Computed values

compound; space group; system; method; remark; result
O2 adsorbed on Mo/Si-terminated tetragonal MoSi2(110); -; -; RPBE//rev-vdW-DF2; "the same calculation in rev-vdW-DF2 missed its lab check on binding energies; some starts fell apart, so it may be short-lived"; "harmonic free energy of adsorption at 10 Pa (200 °C) -0.86 eV; harmonic free energy of adsorption at 10 Pa (300 °C) -0.61 eV; harmonic free energy of adsorption at 10 Pa (400 °C) -0.36 eV"
amorphous SiO2 with 4.1 OH per nm²; -; inhibitor layer of 1,3-diisopropylimidazol-2-ylidene (bound by IiPr + H* → C9H17N2*), 1.45 nm² cell; HSE06-D3(BJ)//r2SCAN+rVV10; "r2SCAN+rVV10 missed its lab check on layers' densities and losses; one more molecule would fit; one patch of a glass that a learned potential made; the slab has a lower form"; saturation coverage (until sites run out or further molecules gain over 0.6 eV less than the first) 0.7 molecules per nm²
AlMe3 adsorbed on β-Si3N4(0001) with 6.0 OH and 6.0 NH per nm²; -; coverage 0.67 × 10¹⁴ cm⁻², molecular state; RPBE-D3//r2SCAN+rVV10; "not checked against measurements; the surface is metastable, as it has a lower form"; adsorption energy (against half a free Al2Me6 molecule) -0.53 eV
gaseous InH2(NiPr2); -; name: (diisopropylamido)dihydridoindium; ωB97X-D3(BJ); -; zero-point energy 5.661 eV
P-for-Ni substitution at the Σ11 (113)[1-10] symmetric tilt grain boundary in cubic fluorite-type NiSi2; -; solute at the most compressed Ni site of the GB, 1 atom per 0.72 nm²; DFT-r2SCAN; not checked against measurements; segregation energy from a substitutional site in bulk NiSi2 (negative if bound) 0.04 eV
amorphous Al2O3 with 7.2 OH per nm²; -; reaction O-H* + MoO2Br2 → O-MoO2Br* + HBr, 1.11 nm² cell, gas at 10 Pa; transition-state theory on r2SCAN+rVV10; "not checked against measurements; one patch of a glass that a learned potential made; other bonds change too; the slab has a lower form"; "Arrhenius activation energy of desorption of the gaseous product (250 °C) 0.43 eV; log10 of the prefactor of desorption of the gaseous product in s⁻¹ (250 °C) 15.0; log10 of the rate constant of desorption of the gaseous product in s⁻¹ (250 °C) 10.8"
monoclinic ZrO2; No. 14; H_i–V_Zr center, charge -3, C1 symmetry, local vibrational mode: the 2nd highest of 2, a bend or wag of H across its bond to O; DFT-r2SCAN; the structure may be metastable in r2SCAN; "harmonic wavenumber 968 cm-1; harmonic wavenumber (¹⁸O in place of ¹⁶O at an O 0.98 Å from the defect's H) 965 cm-1"
4H-SiC; P63mc; Au on Si's site, on the hexagonal site of Si, net spin 1 μB at charge -2 and 0 μB at charge -3; DFT-r2SCAN; such values missed their lab check; emission width at 0 K (hole capture at charge -3) 0.32 eV
cleavage of the ZrH–F bond in gas-phase ZrHF; -; -; r2SCAN-D4//ωB97X-D3(BJ); "not checked against measurements; a ground state's spin is unsure"; bond dissociation energy at 0 K 6.69 eV
Ga3Rh; No. 136; after r2SCAN structural relaxation; DFT-HSE06; -; "product ρλ of resistivity and mean free path (constant mean free path, along a) 72.6 ×10⁻¹⁶ Ω m²; product ρλ of resistivity and mean free path (constant mean free path, along c) 42.7 ×10⁻¹⁶ Ω m²; product ρλ of resistivity and mean free path (constant mean free path, from the conductivity's mean over directions) 58.9 ×10⁻¹⁶ Ω m²"
O_i point defect near the interface of a-Al2O3 on a-InGa3Zn2O8; -; d = 2.9 Å from interface 2 into a-Al2O3, bonding: 2 O (q = +2), 3 Al (q = -2); DFT-HSE06; "one site in one model; a metastable level; the glass itself may hold the carrier; this method missed its lab check"; "transition level above valence band of amorphous InGa3Zn2O8 (0/-1) 2.37 eV; transition level below conduction band of amorphous InGa3Zn2O8 (0/-1) 0.49 eV; transition level above valence band of amorphous Al2O3 (0/-1) 2.05 eV; transition level below conduction band of amorphous Al2O3 (0/-1) 3.39 eV; transition level above valence band of amorphous InGa3Zn2O8 (-1/-2) 2.19 eV; transition level below conduction band of amorphous InGa3Zn2O8 (-1/-2) 0.67 eV"
zinc blende AlAs; No. 216; Cu_i, charge state +1; HSE06 (partly with r2SCAN force constants) + T-matrix; "not checked against measurements; the defect's scattering is probably a little low; a weak resonance can come from the cell's size"; resonant phonon-scattering frequency 1.9 THz
single Co atom on freestanding graphene with a double vacancy; -; -; RPBE on r2SCAN+rVV10 geometries; the same calculation in r2SCAN+rVV10 missed its lab check; "binding energy (at its deepest site, against the free atom, positive if bound) 4.45 eV; energy relative to the free atom (at the transition state for passing through) -4.84 eV; energy relative to an adatom on the pristine sheet (at its deepest site) -4.31 eV; energy relative to an adatom on the pristine sheet (at the transition state for passing through) -4.70 eV"
Sc,F-codoped polar orthorhombic ZrO2 (Pca2₁) with Sc on 6.25% of cation sites and F on 3.12% of anion sites; -; fully relaxed Zr30Sc2O62F2 supercell, one special quasi-random structure; r2SCAN+rVV10; -; "mean Born effective charge of Sc 3.99 e; mean Born effective charge of Zr 5.35 e; mean Born effective charge of O -2.67 e; mean Born effective charge of F -1.54 e"
gas-phase dissociative electron attachment e⁻ + Ir(allyl)2 → Ir(allyl)⁻ + allyl; -; -; B2GP-PLYP-D3(BJ)//ωB97X-D3(BJ); not checked against measurements; thermochemical threshold energy at 0 K 2.86 eV
gas-phase dissociative ionization e⁻ + ZnEt2(OH2) → ZnEt(OH2)⁺ + C2H5 + 2 e⁻; -; -; PBE0-D3(BJ)//ωB97X-D3(BJ); not checked against measurements; thermochemical threshold energy at 0 K 8.23 eV
dissociation of adsorbed CH2CCHCCH2 into adsorbed CH2CCHCCH and H on the Al/Rh-terminated RhAl(110) surface; -; -; r2SCAN+rVV10//rev-vdW-DF2; not checked against measurements; reaction energy (each species adsorbed separately) 0.09 eV
reaction Ir(EtCp)(cod)* → Ir(cyclo[CCH2CH2CHCHCH2CH2CH])(EtCp)* + H* on Ir(111) precovered with 5.0 O per nm²; -; 1.61 nm² cell, cod: 1,5-cyclooctadiene; r2SCAN+rVV10//rev-vdW-DF2; "the same calculation in rev-vdW-DF2 missed its lab check on clean surfaces' barriers; the barrier may be too high, as the path starts above the reactants' lowest state; any barrier to entering the layer is left out"; energy of the transition state relative to the gas-phase reactant -1.03 eV
clean Ga-adatom GaN(0001)-(2×2) surface; -; neutral Be atom on Ga's site, in-plane supercell area 1.05 nm²; r2SCAN+rVV10; the polar slab has an unscreened field; "Bader charge of the Be atom (in an adatom's place) 1.23 e; Bader charge of the Be atom (in the top atomic layer (a threefold site)) 1.73 e; Bader charge of the Be atom (in the third atomic layer) 1.73 e; Bader charge of the Be atom (in the fifth atomic layer) 1.73 e"
AlRu; No. 221; Nb occupying the Al site at the (110) glide plane, sheared to the top of the [001] slip barrier,; PBEsol on r2SCAN geometries; "not checked against measurements; the reference site may not be converged; the straight path's top, though a path that relaxes sideways is lower"; "segregation energy (on the site nearest the fault plane, negative if bound) 0.677 eV; segregation energy (on the lowest site near the fault, negative if bound) -0.001 eV"
lanthanum replacing zirconium paired with a vacancy of oxygen at the 180-degree domain wall on (010) in polar orthorhombic (Pca21) ZrO2; -; Pbca-type DW (tetragonal-mode reversal, no polar-layer shift), charge state +1, complex at (0, 0, 0) and (0.25, -0.25, 0.25) of the nonpolar parent, 3-coordinate O site, 54 Å² of DW per complex, DW migration with O crossing the cation plane; LDA on r2SCAN+rVV10 geometries; "not checked against measurements; the defect's form is only metastable; uncorrected for its images' field, which can attract the wall"; "barrier for the wall to step through the defect (easier direction) 0.703 eV; barrier for the wall to step through the defect (harder direction) 0.858 eV; highest overall climb for the wall to pass the defect (easier direction) 0.837 eV; highest overall climb for the wall to pass the defect (harder direction) 0.899 eV"
TaN(001)/a-HfO2/TaN(001) MIM structure with 4.8 added oxygen atoms per nm²; -; "Ta atom (bonded to 1 O at 1.97 Å and 5 N at 2.17 to 2.25 Å; in the electrode's outer plane) in a stack"; DFT-r2SCAN; "one small model of the interface; the stack has a lower, rebuilt form"; Bader charge of Ta (ground state) 2.29 e
an isolated pair of neutral O and Os atoms; -; lowest electronic state found, spin-unrestricted; scalar-relativistic r2SCAN; -; "net number of unpaired spins (0.2 Å apart) 2; net number of unpaired spins (0.25 Å apart) 2; net number of unpaired spins (0.3 Å apart) 2; net number of unpaired spins (0.35 Å apart) 2; net number of unpaired spins (0.4 Å apart) 2; net number of unpaired spins (0.45 Å apart) 2"
BF3(a) → BF2(a) + F(a) on the W(110) facet; -; -; rev-vdW-DF2; -; "F-B distance in the transition state (breaking bond) 2.00 Å; magnitude of the transition state's imaginary frequency (rigid slab) 247 cm-1; net Bader charge on the adsorbate in the transition state -1.01 e; zero-point correction to the forward barrier -0.03 eV"
aqueous Si(NH2)3-NH2; -; before any attack on the bond shown by the dash; B3LYP-D4/C-PCM; -; Si-N distance (bond to the leaving group) 1.724 Å
amorphous indium gallium zinc oxide with an atomic ratio of In:Ga:Zn = 10:1:1; -; "O atom (bonded to 2 In and 1 Ga; 3.60 Å from the defect) at interstitial H (charge +1; as a hydroxyl; nearest metals Zn at 2.2 Å, In at 2.5 Å, In at 2.6 Å, In at 2.7 Å and In at 2.9 Å)"; HSE06 on r2SCAN geometries; "such values missed their lab check; a learned potential made the glass"; quadrupole coupling C_Q of ¹⁷O 4.27 MHz
gas-phase reaction Sn(NMe2)(OiPr)3 → Sn(NMe2)(OiPr)2 + OiPr; -; -; a collision-limit estimate on PBE0-D3(BJ); not checked against measurements; "log10 of an upper bound on the high-pressure rate constant in s⁻¹ (200 °C) -10.4; log10 of an upper bound on the high-pressure rate constant in s⁻¹ (300 °C) -4.8; log10 of an upper bound on the high-pressure rate constant in s⁻¹ (400 °C) -0.8"
gaseous RuMeF; -; name: fluoro(methyl)ruthenium; B2GP-PLYP-D3(BJ)//ωB97X-D3(BJ); "not checked against measurements; spin-contaminated"; vertical ionization energy 9.47 eV
gas-phase dissociation GaH2(OiPr)⁺ → GaH(OiPr) + H⁺; -; -; ωB97M-V//ωB97X-D3(BJ); not checked against measurements; dissociation energy at 0 K 7.74 eV
low-density a-InGaZnO4 model with ρ = 4.75 g·cm⁻³; -; "O atom (bonded to 1 In and 2 Ga; 3.30 Å from the defect) at an O vacancy holding one H (charge +1; as H on metal; the missing O was bonded to 2 In and 1 Ga; nearest metals Ga at 1.8 Å, In at 2.3 Å, In at 2.7 Å, Zn at 3.2 Å and In at 3.5 Å)"; HSE06 on r2SCAN geometries; "such values missed their lab check; a learned potential made the glass"; quadrupole coupling C_Q of ¹⁷O 5.33 MHz
0.5 ML O(3-fold hollow)/Mo(110)-(2×1); -; "surface Mo atom (bonded to 2 O and 10 Mo, and to Cl of the adsorbate; 1.1 Å below the adsorbate-free surface's top heavy atom; one of 2 alike) beside reacted TiCl4 (split into Cl2Ti (on Mo and O) and 2 × Cl (on Mo)), adsorbed at an areal density of 0.89/nm²"; PBEsol ΔSCF on r2SCAN+rVV10 geometries; "its lab check passed, but had no case like this; other products may be lower"; "core-level Mo 3d5/2 binding energy (from the Fermi level, calibrated to one measured line) 228.25 eV; core-level Mo 3d5/2 binding-energy shift (relative to the substrate's own line) 0.36 eV"
gas-phase dissociative ionization e⁻ + AsCl2(NHMe) → AsCl2⁺ + NHMe + 2 e⁻; -; -; r2SCAN-D4//ωB97X-D3(BJ); not checked against measurements; thermochemical threshold energy at 0 K 11.23 eV